Computed values

Within PET-OMAD-S (machine-learned potential), the neutral Va_Mo defect (8-fold site) in Mo4Ti2Si5 (C2/c) (44-atom cell, from the pure elements) is found to have a formation enthalpy of 1.1 eV. Within DFT-PBEsol, the neutral O_i defect in ordered PbCdS0.5Se1.5 (P1) (32-atom cell, from the pure elements) is found to have a formation enthalpy of -0.3 eV. The neutral Va_Zr defect (site 1 of 2) in ZrS2 (C2/m) (36-atom cell, S-rich) was studied in SevenNet-0 (machine-learned potential), where its formation enthalpy equals 2.4 eV. Within OFR2, the neutral Ge_Si defect (site 6 of 6) in GeSi5 (R3) (48-atom cell, Si-rich) (remark: doubtful: it includes the strain energy of another functional's geometry) is found to have a formation enthalpy of -0.1 eV. Within SevenNet-l3i5 (machine-learned potential), the neutral O_i defect in IrCs3F6 (C2/m) (30-atom cell, from the pure elements) is found to have a formation enthalpy of -0.5 eV. Within MS-B86bl, the neutral Va_O defect (next to 2 Zr) in Zr2ScBa3O9 (P-3m1) (30-atom cell, from the pure elements) (remark: doubtful: it includes the strain energy of another functional's geometry) is found to have a formation enthalpy of 0.1 eV. The neutral Ti_Cu defect (site 2 of 2) in Cu3Ti5 (P4/mmm) (32-atom cell, Cu-rich) was studied in DFT-PBEsol, where its formation enthalpy equals 0.8 eV. Within DFT-r2SCAN, a neutral Rh-on-V antisite (next to 8 V) in V8Rh (I4/mmm) (27-atom cell, Rh-rich) is found to have a formation enthalpy of -1.6 eV. The neutral Sn_Pt defect (site 2 of 5) in Sn3GaPt12 (P4/mmm) (32-atom cell, from the pure elements) was studied in DFT-r2SCAN, where its formation enthalpy equals 2.7 eV. The neutral Pt_Ni defect in Ni3Pt4 (R3) (28-atom cell, Pt-rich) was studied in r2SCAN+rVV10 (remark: doubtful: it includes the strain energy of another functional's geometry), where its formation enthalpy equals -0.2 eV. Within DFT-PBEsol, the neutral Va_S defect (next to 3 Mo) in a sheet of Mo2WTa2S10 (30-atom cell, from the pure elements) is found to have a formation enthalpy of 3.0 eV. Within PET-OMat-S (machine-learned potential), the neutral Si_Pt defect in Ni2PdPtSi2 (P4mm) (24-atom cell, from the pure elements) is found to have a formation enthalpy of 2.4 eV.